Computed values

AlI3 on Al/Sc-terminated Al3Sc(111) + 2.5 Me-amd/nm² precoverage, 2.03 nm² cell, Me-amd: N,N'-dimethylacetamidinate
functional: RPBE//rev-vdW-DF2
remark: the same calculation in rev-vdW-DF2 missed its lab check on clean surfaces; an adsorbed state may be short-lived; it may split as it lands
adsorption energy ΔE_ads (exothermic negative): -0.30 eV

luzonite Ga0.75Al0.25As (space group P-43m, #215), substitutional H impurity at the As site (H_As), chemically ordered alloy, growth conditions giving the lowest formation energy, Δμ(H) = -0.71 eV, Δμ(As) = -0.9 eV with respect to elemental H and As
functional: r2SCAN with HSE06 band edges
remark: not checked against measurements
formation energy at the VBM for charge state +2: 1.96 eV
formation energy at the VBM for charge state +1: 2.80 eV
formation energy at the VBM for charge state 0: 3.21 eV
formation energy at the VBM for charge state -1: 4.36 eV
formation energy at the VBM for charge state -2: 5.50 eV
ΔHf (EF = E_VBM + Eg/2): 3.21 eV